Simulation summary

reaction NH<sub>3</sub>* + O* → NH<sub>2</sub>* + OH* on the Ir(100) surface
functional: rev-vdW-DF2
N-H distance in the transition state (breaking bond): 2.44 Å
H-O distance in the transition state (forming bond): 0.98 Å
magnitude of the transition state's imaginary frequency (rigid slab): 156 cm-1
net Bader charge on the adsorbate in the transition state: -0.62 e
zero-point correction to the forward barrier: -0.07 eV

Langmuir–Hinshelwood step N<sub>2</sub>H<sub>4</sub>* + F* → NH<sub>2</sub>NH* + HF* on the (321) surface of Mo precovered with 10.8 F per nm², in-plane cell area 1.11 nm²
functional: rev-vdW-DF2
N-H distance in the transition state (breaking bond): 1.34 Å
H-F distance in the transition state (forming bond): 1.13 Å
magnitude of the transition state's imaginary frequency (rigid slab): 436 cm-1
net Bader charge on the adsorbate in the transition state: -0.46 e
zero-point correction to the forward barrier: -0.13 eV

reaction Ta((CH3)3CN)(N(CH3)2)(NH2)* → Ta((CH3)3CN)(HN(CH3)2)(NH)* on N-terminated ε-TaN(10-11)
functional: rev-vdW-DF2
N-H distance in the transition state (breaking bond): 1.29 Å
N-H distance in the transition state (forming bond): 1.35 Å
magnitude of the transition state's imaginary frequency (rigid slab): 1305 cm-1
net Bader charge on the adsorbate in the transition state: -0.17 e
zero-point correction to the forward barrier: -0.12 eV

the reaction N2H4* → NH2NH* + H* on Ru(10-15) precovered with 2.2 tmm per nm², 1.35 nm² cell, tmm: trimethylenemethane
functional: rev-vdW-DF2
remark: the layer has a lower arrangement that the search missed; counts from the reactant's rearranged layer; the search may have missed a lower arrangement of the layer
N-H distance in the transition state (breaking bond): 1.51 Å
magnitude of the transition state's imaginary frequency (rigid slab): 1138 cm-1
net Bader charge on the adsorbate in the transition state: -0.18 e
zero-point correction to the forward barrier: -0.24 eV